[scalar-relativistic MP2] Co–Ag pair (neutral atoms, isolated), ΔE = E_pair − ΣE_atom, lowest electronic state identified (remark: not checked against measurements): interaction energy (0.3 Å apart) = 8086.2 eV, interaction energy (0.35 Å apart) = 5435.0 eV, interaction energy (0.4 Å apart) = 3776.9 eV, interaction energy (0.45 Å apart) = 2713.7 eV, interaction energy (0.5 Å apart) = 1991.9 eV, interaction energy (0.6 Å apart) = 1046.8 eV
[scalar-relativistic CCSD(T)] Rh–In pair (neutral atoms, isolated), ΔE = E_pair − ΣE_atom, lowest electronic state identified (remark: not checked against measurements): interaction energy (0.9 Å apart) = 376.2 eV, interaction energy (1 Å apart) = 243.0 eV, interaction energy (1.1 Å apart) = 158.4 eV, interaction energy (1.2 Å apart) = 103.3 eV, interaction energy (1.3 Å apart) = 66.93 eV, interaction energy (1.4 Å apart) = 42.71 eV
[scalar-relativistic Hartree-Fock] Si–Br pair (neutral atoms, isolated), ΔE = E_pair − ΣE_atom, lowest electronic state identified (remark: not checked against measurements): interaction energy (0.5 Å apart) = 1014.0 eV, interaction energy (0.6 Å apart) = 574.9 eV, interaction energy (0.7 Å apart) = 337.2 eV, interaction energy (0.8 Å apart) = 211.2 eV, interaction energy (0.9 Å apart) = 139.5 eV, interaction energy (1 Å apart) = 94.77 eV
[scalar-relativistic MP2] Mg–Ir pair (neutral atoms, isolated), ΔE = E_pair − ΣE_atom, lowest electronic state identified (remark: not checked against measurements; lacks spin-orbit coupling, which matters here; less sure, as one determinant describes the pair poorly): interaction energy (1.8 Å apart) = 1.787 eV
[scalar-relativistic Hartree-Fock] an isolated pair of neutral O and Lu atoms, lowest electronic state found, relative to the separate atoms (remark: not checked against measurements): interaction energy (0.2 Å apart) = 8983.0 eV, interaction energy (0.25 Å apart) = 5470.7 eV, interaction energy (0.3 Å apart) = 3551.6 eV, interaction energy (0.35 Å apart) = 2375.2 eV, interaction energy (0.4 Å apart) = 1628.7 eV, interaction energy (0.45 Å apart) = 1149.6 eV
[scalar-relativistic CCSD(T)] isolated neutral Fe–Fe atom pair, ΔE = E_pair − ΣE_atom, lowest electronic state identified (remark: not checked against measurements): interaction energy (1.2 Å apart) = 18.56 eV, interaction energy (1.3 Å apart) = 10.63 eV, interaction energy (1.4 Å apart) = 6.620 eV, interaction energy (1.5 Å apart) = 3.845 eV
[scalar-relativistic LDA] Si–Rb pair (neutral atoms, isolated), ΔE = E_pair − ΣE_atom, lowest electronic state identified (remark: not checked against measurements): interaction energy (1.8 Å apart) = 4.761 eV, interaction energy (2 Å apart) = 1.984 eV, interaction energy (2.2 Å apart) = 0.586 eV, interaction energy (2.4 Å apart) = -0.620 eV, interaction energy (2.6 Å apart) = -1.316 eV
[scalar-relativistic CCSD(T)] He–Tc pair (neutral atoms, isolated), ΔE = E_pair − ΣE_atom, lowest electronic state identified (remark: not checked against measurements): interaction energy (0.07 Å apart) = 10161.6 eV, interaction energy (0.1 Å apart) = 5925.2 eV, interaction energy (0.125 Å apart) = 4096.4 eV, interaction energy (0.15 Å apart) = 2967.2 eV, interaction energy (0.2 Å apart) = 1733.0 eV, interaction energy (0.25 Å apart) = 1125.8 eV